| Crystal | Space group | System | Theory | Remark | Result |
|---|---|---|---|---|---|
| In2AlAsSb2 | No. 156 | (0001) biaxial strain, ε = +2% | r2SCAN | - | energy difference ΔE with respect to the unstrained lattice 7.917 meV per atom; average in-plane stress (σ_xx + σ_yy)/2 (tensile > 0) 1.986 GPa |
| AgH | No. 194 | - | HSE06 | - | calculated band gap 0.00 eV |
| L10 AuCu | P4/mmm | -2.4% uniaxial strain along [001] | LDA | - | electronic DOS in a window of about ±0.2 eV centered on the Fermi energy 0.292 states/eV per atom |
| K2AgYI6 | No. 146 | - | r2SCAN | - | average volume per atom 41.6 Å3/atom |
| Al8P7As | R3m | - | PBEsol | - | lowest zone-centre optic mode frequency (negative when imaginary) 45.51 cm-1; average electronic part of the relative permittivity 8.444; lattice thermal conductivity (κ_xx + κ_yy + κ_zz)/3 at 300 K 43.98 W/(m·K); lattice thermal conductivity κ_⊥ (normal to c) at 300 K 51.98 W/(m·K); lattice contribution to the c-axis thermal conductivity at 300 K 28.00 W/(m·K); Tr(κ_L)/3 at 300 K with zero isotopic mass variance 43.98 W/(m·K) |
| CdZn4Se3Te2 | No. 44 | - | Stillinger-Weber (force field) | - | average volume per atom 26.0 Å3/atom |
| Ga2PSb | No. 115 | - | PET-OMAD-S (machine-learned potential) | - | average volume per atom 24.0 Å3/atom |
| CaIrGaSi | No. 160 | - | HSE06 | - | calculated band gap 0.00 eV |
| Co2Ni4In2BC | No. 139 | lattice parameters set to Ir2Ni4In2BC values | PBEsol | - | electronic DOS in a window of about ±0.2 eV centered on the Fermi energy 0.615 states/eV per atom; near-E_F spin polarization -14.05 %; maximum atom-resolved spin moment 0.817 Bohr magnetons |
| MnGa4 | No. 229 | (001) biaxial strain, ε = +1% | r2SCAN | - | average volume per atom 17.5 Å3/atom |
| Al5As2Sb3 | I-4m2 | - | PET-OMAD-S (machine-learned potential) | - | modulus of rigidity (Hill average) 29.77 GPa; VRH Young's modulus 75.76 GPa; C11 100.0 GPa; C12 23.34 GPa; C13 42.78 GPa; C33 81.28 GPa |
| LiCaP | No. 189 | - | PET-MAD-S 1.6+D3(BJ) (machine-learned potential) | without LO-TO splitting | ω_max(Γ) 392 cm-1 |